DFT results

We ran rVV10 on an arsenic-for-selenium substitution (site 1 of 4) in Ti2Sn3S6Se4 [P3m1] (1-in-12 replacement) and found that its substitutional energy is 1.3 eV.
When an indium-for-cadmium substitution (site 1 of 2) in ordered Cd0.5Zn0.5S0.75Se0.25 [R3m] (1-in-8 replacement) is calculated with r2SCAN+rVV10, the substitutional energy is 1.2 eV.
When an arsenic-for-gold substitution in A15 V3Au (1-in-8 replacement) is calculated with hybrid DFT (HSE06), the substitutional energy is -2.7 eV.
We ran BEEF-vdW on an aluminum-for-molybdenum substitution in rhombohedral MoB2 (1-in-8 replacement) and found that its substitutional energy is 1.6 eV.
When a scandium-for-vanadium substitution in 2H-VS2 [P63/mmc] (1-in-8 replacement) is calculated with SevenNet-l3i5 (machine-learned potential) (remark: doubtful: it includes the strain energy of another functional's geometry), the substitutional energy is -0.2 eV.
We ran hybrid DFT (HSE06) on Al substituting for As in a sheet of Co2AsTe2 (1 in 7) (remark: doubtful: it includes the strain energy of another functional's geometry) and found that its substitutional energy is 0.9 eV.
We ran MACE-MPA-0 (machine-learned potential) on an antimony-for-silicon substitution in Pd5Si [Cmcm] (1-in-6 replacement) and found that its substitutional energy is 1.2 eV.
We ran BEEF-vdW on a bromine-for-tellurium substitution (site 3 of 3) in ordered Mg0.5Zn0.5S0.625Te0.375 [P3m1] (1-in-9 replacement) (remark: doubtful: it includes the strain energy of another functional's geometry) and found that its substitutional energy is -0.2 eV.
We ran hybrid DFT (HSE06) on a gallium-for-nickel substitution (site 1 of 2) in α-NiMoO4 (1-in-4 replacement) (remark: doubtful: it includes the strain energy of another functional's geometry) and found that its substitutional energy is 0.6 eV.
We ran hybrid DFT (HSE06) on Sb substituting for P (site 2 of 2) in Al3NPAs [P1] (1 in 8) (remark: doubtful: the cell isn't fully relaxed) and found that its substitutional energy is 2.1 eV.
We ran DFT-PBEsol on a hafnium-for-zirconium substitution (4-fold site) in Zr3Ge2 [P4/mbm] (1-in-18 replacement) and found that its substitutional energy is 0.2 eV.
When Cl substituting for S (site 4 of 7) in Hf3TaS7Se [P3m1] (1 in 28) is calculated with DFT (r2SCAN) (remark: doubtful: it includes the strain energy of another functional's geometry), the substitutional energy is -0.8 eV.
When a lithium-for-vanadium substitution (12-fold site) in V5Se4 [I4/m] (1-in-15 replacement) is calculated with DFT-PBEsol, the substitutional energy is 0.8 eV.
When a silver-for-platinum substitution in L12 VPt3 (1-in-24 replacement) is calculated with hybrid DFT (HSE06), the substitutional energy is 1.1 eV.
When a zirconium-for-hafnium substitution (site 1 of 4) in TiHf4NbC6 [P3m1] (1-in-16 replacement) is calculated with r2SCAN+SOC, the substitutional energy is 0.2 eV.
When a platinum-for-cobalt substitution (next to 6 Sc and 3 Zn) in ScCoZn [P31m] (1-in-9 replacement) is calculated with PET-OMat-S (machine-learned potential), the substitutional energy is -1.8 eV.